{"compound": "Sc2PdRh", "space_group": "P4/mmm, tetragonal", "method": "hybrid DFT (HSE06)", "elastic constant C13 [GPa]": 105.0, "elastic constant C33 [GPa]": 186.3, "elastic constant C44 [GPa]": 52.93, "Poisson's ratio (Hill average)": 0.333, "longitudinal speed of sound in a polycrystal [km/s]": 5.247, "transverse speed of sound in a polycrystal [km/s]": 2.625}
{"compound": "Pt4Si5Ge3", "space_group": "P-43m, cubic", "method": "hybrid DFT (HSE06)", "formation energy [eV/atom]": -0.43}